crystal	system	theory	length of the breaking N–O bond [Å]	MBO(N–O) for the breaking bond	incipient Ir–O bond distance [Å]	forming-bond Ir-O Mayer BO
the transition state of the gas-phase oxygen transfer IrCl3 + N2O → IrOCl3 + N2	triplet path	ωB97X-D3(BJ)	1.57	0.61	1.87	0.98